Compound & Symmetry & Case & Theory & Remark & Result \\
\hline
calcium indium tin oxide (CaIn$_2$SnO$_6$) & R3 & biaxially strained by +1.5% in the (10$\bar{1}$0) plane, cell otherwise fixed & r²SCAN & - & mean distance to the nearest neighbour 2.127 Å; shortest distance from In to its first shell of neighbours 2.124 Å; longest distance from In to its first shell of neighbours 2.314 Å \\
H2 Se1 Te1 Y2 & P$\bar{6}$m2 & - & MS2 & doubtful: it includes the strain energy of another functional's geometry & formation energy -1.45 eV per atom \\